DFT results

Nb8W2Mo [C2/m], (110) surface, 8.5 Å film by r2SCAN (remark: doubtful: it includes the strain energy of another functional's geometry) => surface energy σ 2.7 J/m^2
SnGa2ZnSr(100) surface [Imm2], 6.7 Å thick film by r2SCAN+SOC => surface energy σ 0.7 J/m^2
PbGaIO6(11-20) surface [P312], 5.2 Å thick film by HSE06 => surface energy σ 0.8 J/m^2
K2Mg2Si2O7 [P-31m], (10-10) surface, 13.2 Å film by LDA (remark: doubtful: it includes the strain energy of another functional's geometry) => surface energy σ 1.1 J/m^2
Hf3RhPd2Al3 [P-62m], (10-10) surface, 18.6 Å film by PET-OMAD-S (machine-learned potential) => surface energy σ 2.0 J/m^2
MoSi2O6(001) surface [C2/c], 7.3 Å thick film by vdW-DF-cx (remark: doubtful: it includes the strain energy of another functional's geometry) => surface energy σ 2.3 J/m^2
Co4FeMn5(110) surface [P4/mmm], 7.9 Å thick film by r2SCAN => surface energy σ 2.4 J/m^2
K4RbF5(110) surface [C2/m], 10.8 Å thick film by MS0 (remark: doubtful: it includes the strain energy of another functional's geometry) => surface energy σ 0.5 J/m^2
TaP(100) surface [I4_1md], 5.0 Å thick film by PET-OMAD-S (machine-learned potential) => surface energy σ 3.0 J/m^2
MgAg8In2 [C2/m], (001) surface, 12.6 Å film by LDA (remark: doubtful: it includes the strain energy of another functional's geometry) => surface energy σ 1.3 J/m^2
HfMoSi4 [P4/mmm], (110) surface, 9.1 Å film by HSE06 (remark: doubtful: it includes the strain energy of another functional's geometry) => surface energy σ 1.9 J/m^2
In4NiCa(110) surface [Cmcm], 4.2 Å thick film by HISS (remark: doubtful: it includes the strain energy of another functional's geometry) => surface energy σ 0.9 J/m^2